| Compound | Space group | System | Method | Theoretical E_gap [eV] |
|---|---|---|---|---|
| Ca3Ga4Al2 | C2/m | (010) surface, 6.6 Å film | r2SCAN+SOC | 0.00 |
| MgZn4SeS4 | Cm | - | RS-DDH | 3.00 |